Computed values

Calculations on a freestanding [110]-oriented nanowire, 0.56 nm in diameter, of PtAl2 (space group Fm-3m, No. 225) (wire stoichiometry Al4Pt2, 6 atoms in the 1D unit cell) with PBEsol on rescaled r²SCAN geometries (remark: partly reconstructed from the ideal cut) yield a density of states at the Fermi level of 0.702 states/(eV atom).
With PBEsol on rescaled r²SCAN geometries, we obtain for a free-standing 1.14 nm thick (110) film of Cu (space group Fm-3m) (9 atomic layers, with 5.5 H atoms/nm² adsorbed in an ordered layer on the top face) a density of states at the Fermi level (per atom of the conductor) of 0.332 states/(eV atom).
Calculations on randomly distributed substitutional Hf on Al sites in NiAl (space group Pm-3m, No. 221) (c = 11.8/100 per lattice site, or 24% relative to Al sites only) with DFT-PBEsol (remark: not fully relaxed) yield a density of states at the Fermi level of 0.47 states/(eV atom).
Calculations on randomly distributed substitutional Ti on Al sites in Al2Ti (space group Cmmm, No. 65) (6.2 per 100 lattice sites, i.e. 9% of the Al sublattice, ferromagnetic initialization) with r²SCAN on PBEsol geometries (remark: this functional tends to overestimate metals' moments; relaxed without spin) yield a density of states at the Fermi level of 0.54 states/(eV atom).
With r²SCAN on PBEsol geometries, we obtain for Mo36Si24O40 as a non-crystalline solid (quenched from the melt) (remark: its elements have begun to separate, so it may depend on the cell's size; a learned potential made the glass) a density of states at the Fermi level of 0.31 states/(eV atom).
Calculations on randomly distributed substitutional Co on Si sites in CoSi2 (space group Fm-3m, No. 225) (12.1 per 100 lattice sites, i.e. 18% of the Si sublattice, ferromagnetic initialization) with r²SCAN on PBEsol geometries (remark: this functional tends to overestimate metals' moments) yield a density of states at the Fermi level of 0.41 states/(eV atom).
Calculations on an unsupported (0001) film with a thickness of 1.75 nm, made of TaSi2 (space group P6222, No. 180) (number of atomic layers N = 8) with RPBE on rescaled r²SCAN geometries yield a density of states at the Fermi level of 0.651 states/(eV atom).
With RPBE on rescaled r²SCAN geometries, we obtain for an unsupported (001) film with a thickness of 3.21 nm, made of Al3Ti (space group I4/mmm, No. 139) (tI8 D0₂₂ lattice, 15 layers thick, both surfaces Al-terminated) a density of states at the Fermi level of 0.414 states/(eV atom).
Calculations on Ti54Al36C10 as a non-crystalline solid (quenched from the melt) with r²SCAN on PBEsol geometries (remark: some light atoms bonded to each other; a learned potential made the glass) yield a density of states at the Fermi level of 0.75 states/(eV atom).
With RPBE on rescaled r²SCAN geometries, we obtain for an unsupported (100) film with a thickness of 1.03 nm, made of Ta2Si (space group I4/mcm, No. 140) (atomic layers: 10, termination: Si on both faces) a density of states at the Fermi level of 0.432 states/(eV atom).
Calculations on Ru72Ta18N10 as a non-crystalline solid (quenched from the melt) with r²SCAN on PBEsol geometries (remark: a learned potential made the glass) yield a density of states at the Fermi level of 0.79 states/(eV atom).
With LDA on PBEsol geometries, we obtain for randomly distributed substitutional Cl on Rh sites in RhAl (space group Pm-3m, No. 221) (c = 11.8/100 per lattice site, or 24% relative to Rh sites only) (remark: the lattice partly rebuilt itself on relaxing; a cell changed shape, which a film might not allow; not fully relaxed) a density of states at the Fermi level of 0.26 states/(eV atom).
Calculations on a freestanding [001]-oriented nanowire, 0.45 nm in diameter, of TiSi2 (space group Cmcm, No. 63) (wire stoichiometry TiSi3, 4 atoms in the 1D unit cell) with DFT-r2SCAN (remark: partly reconstructed from the ideal cut; magnetic here, unlike the bulk, perhaps spuriously) yield a density of states at the Fermi level of 0.494 states/(eV atom).
With PBEsol on rescaled r²SCAN geometries, we obtain for an unsupported (111) film with a thickness of 0.74 nm, made of Mo3Si (space group Pm-3n, No. 223) (atomic layers: 11, termination: Si on both faces) a density of states at the Fermi level of 0.836 states/(eV atom).
Calculations on randomly distributed substitutional Zn on Al sites in Al3Sc (space group Pm-3m, No. 221) (c = 2.9/100 per lattice site, or 4% relative to Al sites only) with DFT-PBEsol yield a density of states at the Fermi level of 0.31 states/(eV atom).
With PBEsol + non-self-consistent spin-orbit coupling on rescaled r²SCAN geometries, we obtain for an unsupported (110) film with a thickness of 0.42 nm, made of OsSi (space group Pm-3m, No. 221) (number of atomic layers N = 2) a density of states at the Fermi level of 0.865 states/(eV atom).
With r²SCAN on PBEsol geometries, we obtain for amorphous Mo60N15O25 (melt-quenched) (remark: a learned potential made the glass) a density of states at the Fermi level of 0.45 states/(eV atom).
With DFT-r2SCAN, we obtain for an unsupported (0001) film with a thickness of 2.32 nm, made of VSi2 (space group P6222, No. 180) (number of atomic layers N = 11) (remark: magnetic here, unlike the bulk, perhaps spuriously) a density of states at the Fermi level of 0.419 states/(eV atom).
Calculations on Ru36Si54O10 as a non-crystalline solid (quenched from the melt) with r²SCAN on PBEsol geometries (remark: its elements have begun to separate, so it may depend on the cell's size; a learned potential made the glass) yield a density of states at the Fermi level of 0.26 states/(eV atom).
Calculations on randomly placed S atoms on W sites in W (space group Im-3m) (6.0 per 100 lattice sites) with r²SCAN on PBEsol geometries (remark: not fully relaxed) yield a density of states at the Fermi level of 0.43 states/(eV atom).
Calculations on Ir36Ta24N40 as a non-crystalline solid (quenched from the melt) with r²SCAN on PBEsol geometries (remark: some light atoms bonded to each other; its elements have begun to separate, so it may depend on the cell's size; not fully relaxed; a learned potential made the glass) yield a density of states at the Fermi level of 0.41 states/(eV atom).
With DFT-PBEsol, we obtain for randomly distributed substitutional Ta on Ir sites in Ir (space group Fm-3m, No. 225) (N_defects/N_sites = 5.8/100) a density of states at the Fermi level of 0.85 states/(eV atom).
Calculations on randomly placed Zr atoms on Mo sites in Mo (space group Im-3m) (3.0 per 100 lattice sites) with r²SCAN on PBEsol geometries yield a density of states at the Fermi level of 0.49 states/(eV atom).
With r²SCAN on PBEsol geometries, we obtain for Ti36Al54O10 as a non-crystalline solid (quenched from the melt) (remark: a learned potential made the glass) a density of states at the Fermi level of 0.56 states/(eV atom).